B2 CoFe | DFT-PBEsol (remark: doubtful) | energy relative to the C2/m structure -121.2 meV/atom
cubic SbSe2 (space group #205) | HSE06+D3(BJ) (remark: doubtful: it includes the strain energy of another functional's geometry) | energy relative to the C2/m structure 272.1 meV/atom
FePdNi (space group I4mm) | WC (remark: doubtful: it includes the strain energy of another functional's geometry) | energy relative to the C2/m structure 5.37 meV/atom
Nb3Cr (space group P4/mmm) | optB88-vdW (remark: doubtful: it includes the strain energy of another functional's geometry) | energy relative to the C2/m structure -16.54 meV/atom
wurtzite InSb (space group P63mc) | PBEsol+D3 | energy relative to the C2/m structure -128.8 meV/atom
tetragonal AlMo (space group #141) | RPA@r²SCAN | energy relative to the C2/m structure -54.26 meV/atom
rhombohedral Zn3Sb2 (space group #167) | OFR2 (remark: doubtful: it includes the strain energy of another functional's geometry) | energy relative to the C2/m structure 55.16 meV/atom
PdSi2 (space group Pnnm) | DFT (LDA) (remark: doubtful: it includes the strain energy of another functional's geometry) | energy relative to the C2/m structure -48.29 meV/atom